DFT results

Within DFT-r2SCAN, an O atom (bonded to 2 In and 2 Zn at 1.99 to 2.16 Å) in low-density amorphous InGaZnO₄ (5.24 g/cm³) (quenched sample no. 2, free of defects) (remark: such values missed their lab check; a learned potential made the glass) is found to have a ¹⁷O QCC (C_Q) of -2.63 MHz and a ηQ of 0.50.